Relaxed structures from a DFT study of a Si vacancy near the interface of SiO2 on Si0.75Ge0.25(110) strained to Si

They can include metastable forms and reference structures, such as a clean host or a free molecule. Learned potentials proposed many of the starting structures, and made any amorphous part.

A periodic cell (Ge24H6O73Si127, charge +2), relaxed in r2SCAN:
230
Lattice="10.8886 0 0 0 11.5491 0 -0.1192 0.8476 31.2664" pbc="T T T"
Si 1.501 4.067 0.543
Si 1.509 0.312 0.576
Si 7.943 2.16 0.647
Si 7.985 6.078 0.63
Si 1.474 7.892 0.616
Si 2.86 6.01 0.659
Si 2.743 9.87 0.668
Si 2.904 2.192 0.788
Si 6.695 4.139 0.827
Si 6.732 8.044 0.819
Si 8.098 9.946 0.786
Si 6.647 0.218 0.879
Si 9.519 2.203 2.442
Si 0.028 0.298 2.471
Si 0.032 4.12 2.45
Si 9.518 6.033 2.452
Ge 0.045 7.949 2.55
Si 9.566 9.924 2.596
Si 4.033 6.056 2.689
Si 3.999 9.905 2.662
Si 5.356 0.242 2.793
Si 4.061 2.183 2.79
Ge 5.41 4.125 2.787
Ge 5.413 7.994 2.767
Si 8.182 2.194 4.436
Si 1.262 0.276 4.503
Si 1.308 4.171 4.467
Si 8.225 6.049 4.468
Si 6.81 0.293 4.605
Ge 2.63 2.2 4.638
Si 6.877 4.139 4.619
Si 2.69 6.052 4.582
Si 1.32 7.954 4.586
Si 6.845 7.955 4.637
Ge 2.668 9.901 4.61
Ge 8.212 9.902 4.574
Ge 9.497 2.182 6.44
Si 9.528 6.102 6.431
Si -0.007 0.248 6.473
Si 5.485 0.263 6.541
Ge 0.009 4.156 6.468
Si 5.497 4.152 6.507
Si 4.11 6.058 6.467
Si 0.004 7.987 6.528
Si 5.461 7.982 6.532
Si 4.108 9.911 6.528
Si 9.54 9.902 6.547
Ge 4.105 2.22 6.563
Ge 1.381 0.281 8.428
Si 8.165 2.198 8.425
Si 1.373 4.122 8.445
Si 6.815 4.118 8.423
Ge 2.75 6.063 8.429
Ge 8.158 6.077 8.382
Si 1.372 8.015 8.449
Si 6.825 0.284 8.458
Si 2.741 2.226 8.504
Si 6.786 8.027 8.471
Si 2.772 9.887 8.468
Si 8.181 9.912 8.467
Si 9.537 2.198 10.34
Ge 9.591 6.088 10.343
Si 0.012 0.286 10.401
Si 4.063 2.216 10.427
Si 0.023 4.1 10.369
Ge 5.461 4.137 10.37
Si 4.123 6.106 10.367
Si 0.054 8.044 10.408
Si 5.468 8.008 10.419
Si 4.074 9.892 10.432
Si 9.552 9.925 10.378
Ge 5.464 11.823 10.424
Si 2.728 2.216 12.349
Si 8.195 2.198 12.265
Si 1.367 4.127 12.293
Si 6.852 4.101 12.286
Ge 2.702 6.093 12.265
Ge 8.188 6.071 12.333
Si 1.382 11.849 12.328
Si 6.802 8.01 12.357
Si 1.366 8.06 12.37
Si 2.75 9.945 12.385
Ge 8.239 9.897 12.382
Si 6.839 11.844 12.382
Ge 9.54 2.291 14.227
Si 5.486 4.114 14.153
Ge 4.125 6.067 14.21
Si 9.645 6.096 14.212
Si 4.086 2.224 14.262
Si 0.084 4.177 14.252
Si 5.435 8.049 14.3
Ge 0.038 11.838 14.326
Si 5.463 11.888 14.291
Si 0.131 7.964 14.384
Si 9.604 9.864 14.363
Si 4.081 9.979 14.353
Si 6.715 4.282 16.107
Ge 8.21 6.112 16.107
Si 6.887 8.065 16.094
Si 2.795 2.168 16.23
Ge 8.188 2.365 16.234
Si 1.466 4.096 16.159
Si 8.142 9.994 16.227
Si 6.83 11.938 16.198
Si 3.026 5.829 16.296
Si 2.659 9.905 16.284
Si 1.317 11.89 16.377
Ge 1.495 7.812 16.45
Si 4.908 4.799 17.533
Si 4.205 2.57 18.085
Si 9.561 6.012 18.051
Si 5.563 0.593 18.155
Si 9.563 2.501 18.214
Si 0.271 4.279 18.153
Si 10.746 8.011 18.245
Si 9.446 9.997 18.158
Si 3.689 10.751 18.179
Si 10.739 11.947 18.305
O 8.327 2.944 19.241
O 8.479 5.663 19.249
H 3.351 2.499 19.308
O 1.338 4.476 19.41
O 8.521 10.045 19.517
O 6.395 11.663 19.471
O 3.02 10.753 19.641
Si 5.281 5.571 19.675
O 0.656 11.779 19.735
Si 7.984 4.328 20.035
O 5.747 7.094 20.031
O 3.763 5.38 20.198
O 6.389 4.515 20.277
Si 7.338 10.71 20.393
Si 0.536 7.921 20.478
Si 2.198 5.245 20.565
Si 1.665 10.855 20.599
O 1.581 6.716 20.778
O 1.195 9.35 20.853
O 6.512 9.46 20.999
H 10.217 7.741 21.299
O 8.831 4.217 21.385
Si 5.934 7.993 21.372
O 7.941 11.71 21.501
O 2.179 4.403 21.937
O 1.871 11.519 22.023
O 4.495 8.223 22.079
O 6.86 7.168 22.426
O 4.795 4.009 22.584
O 6.521 2.033 22.835
O 3.073 2.063 22.775
Si 7.596 0.83 22.94
Si 3.233 3.662 22.906
Si 8.831 4.671 22.927
O 9.177 6.259 23.045
Si 2.006 0.971 23.29
Si 6.038 3.441 23.477
O 7.334 4.411 23.514
O 8.945 1.365 23.62
Si 8.024 7.284 23.565
O 0.627 1.694 23.702
O 9.968 3.808 23.653
Si 4.338 8.338 23.689
O 8.281 8.889 23.707
O 6.924 11.215 23.809
O 3.05 9.217 24.057
Si 10.12 2.295 24.213
O 4.11 6.842 24.285
O 5.691 9.001 24.296
O 2.934 4.04 24.452
Si 7.112 9.762 24.458
O 2.558 11.714 24.571
O 5.434 3.31 24.988
O 0.662 10.02 24.975
O 7.791 6.801 25.105
H 0.221 9.174 25.082
Si 2.263 10.202 25.078
Si 4.019 3.787 25.643
O 9.991 2.4 25.825
Si 3.653 6.659 25.836
O 2.044 6.859 25.954
O 7.49 9.981 26.01
O 10.304 7.085 26.094
Si 8.821 6.421 26.305
O 9.049 4.821 26.359
O 4.139 5.219 26.399
H 6.535 0.753 26.531
O 3.469 2.634 26.615
O 4.391 7.851 26.628
O 2.807 9.972 26.587
Si 9.416 3.369 26.984
Si 0.791 6.975 26.961
Si 6.684 10.945 27.054
O 5.245 10.294 27.317
Si 4.036 9.255 27.351
O 1.423 1.286 27.748
O 8.074 2.763 27.657
O 8.191 7.017 27.663
O 0.951 8.278 27.888
Si 2.697 2.252 27.969
O 0.789 5.731 27.96
O 10.466 3.499 28.214
O 7.463 10.964 28.471
O 9.887 12.051 28.514
O 2.174 3.613 28.688
O 9.647 9.456 28.717
Si 0.764 4.394 28.835
O 3.709 1.444 28.945
O 3.801 8.823 28.898
Si 0.565 12.12 28.916
Si 7.424 3.345 29.015
O 7.384 4.944 28.951
Si 7.447 6.543 29.004
Si 0.321 9.181 29.048
O 5.899 2.845 29.104
O 5.944 7.148 29.084
O 1.104 10.601 29.108
Si 8.931 10.865 29.081
Si 4.774 7.956 29.862
Si 4.796 2.058 29.963
O 0.699 1.335 30.348
O 8.296 2.895 30.321
O 8.341 6.979 30.301
O 0.527 4.768 30.396
O 0.451 8.518 30.519
O 3.829 6.921 30.68
O 8.884 10.975 30.694
O 5.526 0.906 30.829
H 3.581 10.743 30.807
O 5.516 8.992 30.86
O 4.017 3.075 30.953
H 5.614 5.021 30.968

A periodic cell (Ge24H6O73Si127, charge -1, net moment 1 μB), relaxed in r2SCAN:
230
Lattice="10.8886 0 0 0 11.5491 0 -0.1192 0.8476 31.2664" pbc="T T T"
Si 1.507 0.317 0.599
Si 1.497 4.078 0.55
Si 7.982 6.086 0.639
Si 1.471 7.899 0.624
Si 7.939 2.166 0.668
Si 2.855 6.021 0.677
Si 2.742 9.878 0.687
Si 2.894 2.202 0.801
Si 6.695 4.143 0.841
Si 6.729 8.046 0.829
Si 8.092 9.951 0.797
Si 6.643 0.222 0.885
Si 0.022 0.304 2.486
Si 9.516 2.205 2.459
Si 0.027 4.128 2.457
Si 9.514 6.036 2.458
Ge 0.04 7.958 2.554
Si 9.558 9.928 2.608
Si 4.03 6.059 2.703
Si 4 9.908 2.68
Si 5.355 0.251 2.798
Si 4.058 2.187 2.798
Ge 5.404 4.135 2.799
Ge 5.41 8.003 2.774
Si 1.258 0.28 4.522
Si 8.178 2.203 4.455
Si 1.304 4.173 4.48
Si 8.221 6.057 4.479
Si 6.807 0.298 4.614
Ge 2.627 2.211 4.647
Si 6.876 4.142 4.63
Si 2.684 6.062 4.594
Si 1.317 7.957 4.596
Si 6.843 7.957 4.647
Ge 2.663 9.912 4.622
Ge 8.206 9.913 4.588
Si 9.521 6.106 6.447
Si -0.013 0.261 6.489
Ge 9.492 2.185 6.46
Ge 0.003 4.167 6.481
Si 5.495 4.162 6.519
Si 4.106 6.061 6.481
Si -0.002 7.998 6.534
Si 5.459 7.99 6.542
Si 4.108 9.915 6.543
Si 5.483 0.273 6.551
Ge 4.103 2.225 6.578
Si 9.537 9.906 6.563
Ge 1.377 0.287 8.448
Si 8.155 2.21 8.443
Si 6.809 4.126 8.441
Ge 2.745 6.074 8.443
Ge 8.153 6.09 8.4
Si 6.822 0.286 8.473
Si 2.735 2.238 8.516
Si 1.369 4.127 8.458
Si 1.369 8.022 8.455
Si 6.776 8.033 8.489
Si 2.771 9.898 8.481
Si 8.176 9.922 8.479
Si 0.006 0.293 10.418
Ge 5.457 0.286 10.434
Si 4.06 2.223 10.439
Si 9.534 2.207 10.357
Si 0.019 4.115 10.38
Ge 5.45 4.157 10.385
Si 4.113 6.118 10.384
Ge 9.582 6.097 10.369
Si 5.464 8.022 10.436
Si 0.053 8.055 10.409
Si 9.545 9.929 10.396
Si 4.068 9.898 10.451
Si 8.176 2.216 12.273
Si 1.363 4.135 12.31
Si 6.848 4.123 12.297
Ge 2.705 6.106 12.293
Si 2.72 2.221 12.358
Ge 8.18 6.102 12.35
Si 6.766 8.026 12.393
Si 1.36 8.066 12.376
Si 2.753 9.948 12.412
Ge 8.229 9.9 12.391
Si 1.373 11.849 12.352
Si 6.835 11.848 12.392
Ge 9.524 2.293 14.229
Si 5.475 4.129 14.163
Si 0.048 4.2 14.249
Ge 4.16 6.118 14.223
Si 4.092 2.224 14.264
Si 9.599 6.12 14.266
Ge 0.011 11.837 14.335
Si 5.455 11.876 14.299
Si 0.117 7.98 14.375
Si 5.521 8.074 14.384
Si 9.568 9.87 14.394
Si 4.089 9.952 14.38
Si 1.478 4.103 16.118
Si 6.734 4.305 16.105
Ge 8.112 6.236 16.11
Si 2.774 2.156 16.217
Ge 8.15 2.345 16.226
Si 8.06 9.885 16.201
Si 6.825 11.885 16.209
Si 3.031 5.842 16.291
Si 1.324 11.868 16.341
Ge 1.545 7.872 16.403
Si 2.732 9.965 16.364
Si 6.566 8.08 16.49
Si 4.889 4.736 17.514
Si 9.544 6.029 17.992
Si 4.206 2.482 18.064
Si 0.264 4.299 18.093
Si 9.429 10 18.087
Si 5.508 11.998 18.146
Si 9.578 2.499 18.169
Si 10.761 8.022 18.173
Si 10.746 11.938 18.252
Si 3.92 10.298 18.37
O 8.365 2.956 19.233
H 3.336 2.476 19.281
O 8.523 5.682 19.262
O 1.332 4.503 19.37
O 8.565 10.04 19.506
O 6.477 11.733 19.465
Si 5.285 5.557 19.627
O 3.023 10.687 19.719
O 0.646 11.759 19.7
Si 8.003 4.339 20.001
O 5.764 7.072 20.027
O 3.778 5.388 20.211
O 6.409 4.523 20.262
Si 7.374 10.721 20.345
Si 0.514 7.912 20.404
Si 2.199 5.264 20.512
Si 1.646 10.825 20.564
O 1.592 6.736 20.755
O 1.087 9.351 20.896
O 6.546 9.471 20.983
H 10.189 7.657 21.207
Si 5.959 8.005 21.324
O 8.819 4.212 21.384
O 7.979 11.679 21.512
O 2.162 4.407 21.895
O 1.779 11.497 22.024
O 4.53 8.247 22.063
O 6.87 7.194 22.419
O 4.779 3.981 22.555
O 3.036 2.053 22.742
O 6.524 2.019 22.822
Si 7.598 0.813 22.919
Si 3.207 3.655 22.852
Si 8.81 4.668 22.912
O 9.172 6.25 23.065
Si 1.969 0.961 23.254
Si 6.025 3.428 23.444
O 7.311 4.409 23.507
O 8.928 1.349 23.648
Si 8.024 7.289 23.556
O 0.608 1.694 23.723
O 9.936 3.806 23.663
Si 4.372 8.344 23.663
O 8.31 8.894 23.716
O 6.915 11.212 23.808
O 3.095 9.241 24.039
Si 10.099 2.297 24.219
O 4.114 6.853 24.264
O 5.716 8.985 24.319
H 0.264 9.529 24.33
O 2.917 4.032 24.407
Si 7.129 9.763 24.453
O 2.53 11.712 24.548
O 5.414 3.297 24.96
O 7.766 6.812 25.1
O 0.721 9.814 25.123
Si 2.295 10.196 25.07
Si 3.996 3.782 25.598
O 9.978 2.407 25.835
Si 3.633 6.66 25.803
O 2.026 6.862 25.912
O 7.518 9.997 26.003
O 10.275 7.059 26.094
Si 8.791 6.421 26.3
O 8.995 4.816 26.36
O 4.115 5.214 26.358
H 6.509 0.741 26.537
O 3.447 2.638 26.585
O 4.362 7.837 26.625
O 2.847 10.014 26.582
Si 0.777 7.003 26.924
Si 9.402 3.379 26.99
Si 6.699 10.936 27.055
O 5.284 10.245 27.331
Si 4.041 9.246 27.352
O 8.077 2.753 27.679
O 8.163 7.022 27.659
O 1.418 1.302 27.75
O 0.808 5.757 27.934
O 0.959 8.29 27.869
Si 2.695 2.269 27.955
O 10.464 3.537 28.205
O 7.481 10.978 28.467
O 9.896 12.06 28.528
O 2.175 3.634 28.664
O 9.658 9.465 28.712
Si 0.772 4.429 28.821
O 3.717 1.464 28.922
O 7.388 4.946 28.946
O 3.796 8.82 28.898
Si 0.574 12.129 28.926
Si 7.425 3.348 29.033
Si 7.438 6.545 29.011
Si 0.335 9.188 29.036
O 5.895 2.859 29.111
O 5.929 7.14 29.087
O 1.117 10.61 29.089
Si 8.943 10.87 29.092
Si 4.768 7.957 29.874
Si 4.788 2.071 29.967
O 8.296 2.9 30.335
O 8.335 6.982 30.299
O 0.713 1.339 30.354
O 0.542 4.797 30.38
O 0.468 8.528 30.506
O 3.822 6.925 30.687
O 8.886 10.968 30.699
O 5.521 0.919 30.825
H 3.567 10.748 30.814
O 3.994 3.082 30.943
O 5.519 8.997 30.854
H 5.623 5.022 30.974

A periodic cell (Ge24H6O73Si127, charge +1, net moment 1 μB), relaxed in r2SCAN:
230
Lattice="10.8886 0 0 0 11.5491 0 -0.1192 0.8476 31.2664" pbc="T T T"
Si 1.525 0.31 0.582
Si 7.951 2.151 0.638
Si 1.512 4.057 0.561
Si 7.983 6.071 0.649
Si 1.487 7.885 0.592
Si 2.865 6 0.667
Si 2.754 9.866 0.661
Si 2.92 2.188 0.793
Si 6.702 4.126 0.828
Si 6.734 8.037 0.823
Si 8.107 9.937 0.78
Si 6.652 0.209 0.854
Si 9.522 2.19 2.436
Si 9.526 6.023 2.449
Si 0.032 0.288 2.466
Si 0.033 4.108 2.45
Ge 0.049 7.945 2.522
Si 9.565 9.916 2.595
Si 4.041 6.048 2.687
Si 4.003 9.899 2.658
Si 5.37 0.229 2.776
Si 4.075 2.169 2.79
Ge 5.414 4.116 2.784
Ge 5.415 7.991 2.766
Si 8.185 2.182 4.428
Si 1.261 0.267 4.5
Si 1.312 4.157 4.461
Si 8.229 6.04 4.457
Si 6.814 0.281 4.594
Ge 2.635 2.188 4.63
Si 6.884 4.129 4.613
Si 2.689 6.044 4.568
Si 1.321 7.946 4.563
Si 6.849 7.946 4.631
Ge 2.67 9.894 4.602
Ge 8.217 9.893 4.572
Ge 9.494 2.172 6.434
Si 4.109 6.047 6.447
Si 9.528 6.092 6.416
Si -0.008 0.238 6.468
Si 5.488 0.251 6.528
Ge 0.009 4.142 6.456
Si 5.498 4.14 6.496
Si 0.005 7.978 6.503
Si 5.462 7.97 6.517
Si 4.108 9.903 6.522
Si 9.54 9.892 6.546
Ge 4.107 2.208 6.557
Ge 1.374 0.276 8.426
Si 6.826 0.271 8.446
Si 8.16 2.186 8.418
Si 1.369 4.107 8.43
Si 6.805 4.107 8.418
Ge 2.742 6.05 8.395
Ge 8.156 6.061 8.36
Si 1.371 8.011 8.423
Si 2.743 2.213 8.496
Si 6.779 8.016 8.455
Si 2.775 9.882 8.461
Si 8.181 9.898 8.461
Si 9.525 2.189 10.337
Si 4.104 6.097 10.327
Ge 9.591 6.073 10.315
Si 4.057 2.191 10.424
Si 0.021 4.076 10.351
Ge 5.443 4.128 10.364
Si 0.051 8.035 10.37
Si 5.456 7.994 10.388
Si 4.073 9.896 10.43
Si 9.545 9.917 10.377
Si 0.007 11.822 10.397
Ge 5.478 11.816 10.415
Ge 2.662 6.069 12.198
Si 8.184 2.221 12.268
Si 1.376 4.073 12.268
Si 6.834 4.114 12.281
Ge 8.202 6.065 12.294
Si 6.791 8.005 12.308
Si 1.366 8.068 12.322
Si 2.729 2.16 12.354
Si 2.755 9.939 12.388
Ge 8.219 9.885 12.368
Si 1.325 11.819 12.359
Si 6.845 11.849 12.38
Ge 4.096 6.075 14.107
Si 9.741 6.078 14.116
Si 5.462 4.111 14.152
Si 5.457 8.01 14.219
Si 4.107 2.194 14.262
Ge 9.495 2.327 14.253
Si 0.159 4.157 14.256
Si 0.133 8.002 14.315
Si 5.472 11.839 14.29
Ge 10.79 11.81 14.326
Si 9.487 9.799 14.407
Si 4.081 9.947 14.367
Ge 8.332 6.019 15.956
Si 6.687 4.322 16.111
Si 2.775 2.177 16.195
Si 1.611 4.195 16.163
Si 3.073 6.059 16.238
Si 6.699 7.742 16.181
Si 6.836 11.796 16.199
Ge 8.111 2.307 16.276
Ge 1.525 7.957 16.338
Si 8.024 9.773 16.307
Si 2.683 10.05 16.323
Si 1.256 11.927 16.266
Si 5.299 6 17.239
Si 9.62 6.005 17.942
Si 0.302 4.258 18.079
Si 3.868 1.645 18.191
Si 9.605 2.462 18.179
Si -0.065 7.991 18.157
Si 9.468 9.921 18.155
Si 5.699 11.735 18.222
Si 10.764 11.891 18.259
Si 3.608 10.818 18.358
O 8.525 5.699 19.144
O 8.448 2.966 19.262
H 3.371 2.289 19.436
O 1.292 4.44 19.4
Si 5.324 5.674 19.524
O 6.712 11.601 19.483
O 8.719 9.898 19.634
O 0.703 11.655 19.671
O 2.989 10.378 19.822
Si 8.004 4.378 19.934
O 3.827 5.171 19.872
O 6.392 4.53 20.01
O 5.683 7.109 20.189
Si 2.303 5.223 20.403
Si 0.604 7.808 20.389
Si 7.541 10.621 20.468
O 1.85 6.764 20.565
Si 1.608 10.708 20.636
O 0.945 9.28 20.982
H 10.337 7.294 21.147
O 6.639 9.434 21.088
O 8.731 4.362 21.357
Si 5.934 8.034 21.476
O 8.114 11.63 21.591
O 2.299 4.478 21.836
O 1.785 11.459 22.04
O 4.512 8.381 22.16
O 4.852 3.956 22.516
O 3.041 2.055 22.643
O 6.8 7.17 22.552
O 6.607 2.019 22.784
Si 3.275 3.646 22.803
Si 8.803 4.708 22.915
Si 7.66 0.804 22.967
O 9.157 6.287 23.12
Si 1.997 0.972 23.234
Si 6.073 3.402 23.442
O 9.95 3.804 23.578
O 7.335 4.406 23.552
Si 7.999 7.301 23.639
O 8.964 1.343 23.724
O 0.647 1.73 23.686
Si 4.331 8.411 23.762
O 8.26 8.907 23.771
O 6.905 11.233 23.831
O 3.018 9.246 24.143
Si 10.144 2.324 24.207
O 4.103 6.886 24.285
O 2.964 4.009 24.356
O 5.668 9.054 24.431
Si 7.105 9.8 24.516
O 2.598 11.78 24.545
O 5.432 3.245 24.939
O 0.677 10.154 25.093
Si 2.285 10.299 25.13
O 7.756 6.824 25.176
H 0.226 9.309 25.159
Si 4.021 3.761 25.569
O 10.058 2.475 25.82
Si 3.628 6.64 25.817
O 2.013 6.786 25.933
O 10.292 7.116 26.109
O 7.531 10.056 26.051
O 4.147 5.193 26.327
Si 8.818 6.447 26.341
O 9.057 4.85 26.379
H 6.426 0.75 26.622
O 3.448 2.637 26.563
O 2.876 10.082 26.628
O 4.306 7.828 26.663
Si 9.44 3.398 26.986
Si 0.787 6.989 26.956
Si 6.684 10.948 27.121
Si 4.028 9.245 27.392
O 5.315 10.182 27.421
O 8.098 2.771 27.646
O 1.423 1.319 27.741
O 8.209 7.043 27.705
O 0.996 8.326 27.829
Si 2.701 2.285 27.937
O 0.757 5.791 28.013
O 10.476 3.526 28.226
O 7.491 11.003 28.52
O 9.908 12.073 28.534
O 2.189 3.659 28.643
O 9.685 9.475 28.693
Si 0.774 4.423 28.842
O 3.719 1.478 28.909
O 7.399 4.946 28.949
O 3.766 8.8 28.934
Si 0.589 12.143 28.917
Si 7.442 3.347 29.006
Si 7.449 6.545 29.026
Si 0.363 9.201 29.014
O 5.915 2.853 29.093
O 5.94 7.138 29.091
O 1.136 10.626 29.096
Si 8.969 10.874 29.097
Si 4.8 2.072 29.945
Si 4.768 7.939 29.877
O 0.731 1.355 30.347
O 8.309 2.891 30.312
O 8.341 6.977 30.321
O 0.547 4.755 30.41
O 0.499 8.51 30.471
O 3.841 6.887 30.692
O 8.939 10.944 30.712
O 5.522 0.912 30.806
H 3.591 10.748 30.8
O 4.016 3.081 30.937
O 5.513 8.979 30.866
H 5.629 5.014 30.963

A periodic cell (Ge24H6O73Si127), relaxed in r2SCAN:
230
Lattice="10.8886 0 0 0 11.5491 0 -0.1192 0.8476 31.2664" pbc="T T T"
Si 1.525 0.311 0.595
Si 7.951 2.154 0.649
Si 1.513 4.059 0.573
Si 1.487 7.887 0.604
Si 2.863 6.004 0.676
Si 7.983 6.073 0.657
Si 2.753 9.869 0.672
Si 2.918 2.19 0.803
Si 6.702 4.127 0.837
Si 6.736 8.037 0.832
Si 8.106 9.938 0.79
Si 6.655 0.21 0.86
Si 9.523 2.191 2.445
Si 0.029 0.293 2.474
Si 0.032 4.112 2.459
Si 9.527 6.024 2.456
Ge 0.047 7.949 2.531
Si 9.567 9.917 2.602
Si 4.041 6.048 2.695
Si 4.006 9.899 2.667
Si 5.371 0.234 2.78
Si 4.077 2.168 2.796
Ge 5.41 4.121 2.791
Ge 5.413 7.995 2.77
Si 8.183 2.189 4.438
Si 1.262 0.268 4.509
Si 1.313 4.157 4.471
Si 8.227 6.045 4.465
Si 6.816 0.283 4.599
Ge 2.632 2.194 4.633
Si 6.885 4.129 4.617
Si 2.686 6.049 4.574
Si 1.323 7.947 4.571
Si 6.852 7.946 4.634
Ge 2.666 9.902 4.605
Ge 8.213 9.9 4.578
Ge 9.495 2.172 6.442
Si 4.111 6.047 6.45
Si 9.529 6.093 6.424
Si -0.012 0.248 6.473
Si 5.485 0.26 6.53
Si 5.496 4.147 6.499
Ge 0.005 4.151 6.463
Si 0.001 7.987 6.506
Si 5.459 7.978 6.517
Si 4.11 9.904 6.522
Si 9.542 9.893 6.548
Ge 4.108 2.209 6.56
Ge 1.378 0.275 8.426
Si 6.827 0.272 8.446
Si 8.153 2.196 8.42
Si 1.372 4.108 8.434
Si 6.804 4.109 8.422
Ge 2.738 6.059 8.396
Ge 8.149 6.071 8.364
Si 1.374 8.012 8.421
Si 2.74 2.221 8.497
Si 6.778 8.018 8.456
Si 2.774 9.89 8.459
Si 8.175 9.908 8.458
Si 9.526 2.191 10.335
Si 0.016 4.086 10.349
Si 4.103 6.1 10.327
Ge 9.59 6.077 10.314
Si 0.004 0.282 10.392
Si 4.059 2.192 10.422
Ge 5.436 4.14 10.364
Si 0.046 8.047 10.364
Si 5.45 8.004 10.387
Si 4.073 9.898 10.428
Si 9.544 9.92 10.371
Ge 5.474 11.825 10.412
Ge 2.654 6.081 12.193
Si 2.725 2.17 12.348
Si 8.179 2.228 12.261
Si 1.376 4.077 12.264
Si 6.834 4.115 12.275
Ge 8.197 6.072 12.291
Si 6.79 8.008 12.305
Si 1.361 8.072 12.315
Si 2.75 9.947 12.383
Ge 8.216 9.894 12.361
Si 1.325 11.823 12.353
Si 6.845 11.85 12.377
Si 5.459 4.121 14.145
Ge 4.093 6.079 14.1
Si 9.738 6.081 14.113
Ge 9.492 2.331 14.244
Si 0.155 4.164 14.249
Si 5.453 8.018 14.215
Si 4.105 2.2 14.257
Si 0.126 8.01 14.308
Si 5.468 11.848 14.284
Ge 10.785 11.818 14.318
Si 9.485 9.803 14.4
Si 4.08 9.952 14.36
Ge 8.33 6.026 15.954
Si 6.682 4.33 16.108
Si 2.771 2.184 16.187
Si 1.607 4.2 16.157
Si 3.069 6.065 16.233
Si 6.697 7.746 16.176
Si 6.83 11.803 16.198
Ge 8.105 2.315 16.266
Ge 1.524 7.962 16.326
Si 8.018 9.782 16.299
Si 2.679 10.056 16.315
Si 1.253 11.931 16.257
Si 5.292 6.008 17.231
Si 9.619 6.008 17.938
Si 0.299 4.263 18.072
Si -0.067 7.997 18.146
Si 9.464 9.927 18.144
Si 3.861 1.651 18.186
Si 9.601 2.467 18.167
Si 5.694 11.747 18.22
Si 10.76 11.897 18.249
Si 3.606 10.827 18.348
O 8.53 5.706 19.151
O 8.448 2.97 19.26
H 3.349 2.276 19.434
O 1.289 4.441 19.399
Si 5.321 5.678 19.513
O 6.701 11.604 19.491
O 8.717 9.903 19.628
O 0.692 11.66 19.67
O 2.987 10.391 19.817
Si 8.003 4.381 19.927
O 3.827 5.175 19.88
O 6.391 4.537 20.007
O 5.682 7.11 20.189
Si 2.299 5.226 20.397
Si 0.601 7.813 20.375
Si 7.54 10.623 20.462
O 1.845 6.767 20.564
Si 1.603 10.714 20.626
O 0.947 9.282 20.978
H 10.336 7.302 21.139
O 6.646 9.433 21.094
O 8.72 4.357 21.358
Si 5.936 8.034 21.473
O 8.114 11.629 21.591
O 2.294 4.483 21.835
O 1.777 11.461 22.036
O 4.514 8.384 22.161
O 4.847 3.954 22.517
O 3.032 2.058 22.644
O 6.796 7.17 22.556
O 6.602 2.017 22.785
Si 3.269 3.649 22.8
Si 8.796 4.705 22.913
Si 7.656 0.802 22.964
O 9.152 6.283 23.121
Si 1.989 0.971 23.231
Si 6.067 3.399 23.441
O 9.944 3.802 23.577
O 7.33 4.403 23.556
Si 7.996 7.299 23.64
O 8.957 1.342 23.728
O 0.64 1.726 23.69
Si 4.331 8.411 23.761
O 8.26 8.905 23.772
O 6.901 11.231 23.828
O 3.018 9.247 24.142
Si 10.138 2.323 24.211
O 4.1 6.887 24.285
O 2.959 4.011 24.354
O 5.668 9.052 24.434
Si 7.105 9.798 24.515
O 2.595 11.779 24.541
O 5.425 3.242 24.938
O 0.679 10.152 25.098
Si 2.287 10.3 25.131
O 7.756 6.824 25.178
H 0.228 9.31 25.188
Si 4.014 3.76 25.568
O 10.052 2.477 25.823
Si 3.624 6.642 25.817
O 2.01 6.789 25.934
O 7.535 10.059 26.048
O 10.29 7.119 26.114
O 4.143 5.193 26.324
Si 8.816 6.449 26.347
O 9.057 4.852 26.383
H 6.427 0.748 26.62
O 3.441 2.637 26.561
O 2.882 10.083 26.627
O 4.306 7.828 26.661
Si 9.437 3.4 26.994
Si 0.785 6.99 26.962
Si 6.688 10.948 27.122
Si 4.032 9.244 27.395
O 5.321 10.179 27.416
O 1.423 1.321 27.745
O 8.097 2.771 27.652
O 8.205 7.047 27.709
O 0.998 8.327 27.833
Si 2.701 2.286 27.941
O 0.756 5.789 28.012
O 10.478 3.528 28.229
O 7.496 11.004 28.517
O 9.91 12.074 28.54
O 2.19 3.663 28.641
O 9.688 9.478 28.69
Si 0.775 4.424 28.85
O 3.724 1.48 28.906
O 7.399 4.948 28.938
O 3.77 8.801 28.934
Si 0.59 12.146 28.926
Si 7.44 3.349 29.014
Si 7.447 6.545 29.033
Si 0.365 9.203 29.021
O 5.911 2.857 29.093
O 5.937 7.139 29.092
O 1.138 10.627 29.092
Si 8.971 10.874 29.104
Si 4.769 7.94 29.886
Si 4.8 2.075 29.951
O 8.307 2.895 30.316
O 8.342 6.973 30.324
O 0.736 1.356 30.352
O 0.55 4.758 30.413
O 0.499 8.516 30.476
O 3.838 6.891 30.695
O 8.938 10.939 30.716
O 5.527 0.916 30.806
H 3.584 10.747 30.805
O 4.008 3.082 30.936
O 5.519 8.982 30.866
H 5.635 5.017 30.966
